Calculated properties

Li2CuBi (Fm-3m) (at 4 GPa) was studied in PBEsol, where its lowest Γ-point phonon frequency excluding acoustic modes (imaginary reported as negative) equals 69.24 cm^-1.
Within PBE, GaAlNSb (P3m1, No. 156) is found to have a D(E) averaged from about 0.2 eV below to about 0.2 eV above EF of 0.242 states/eV per atom.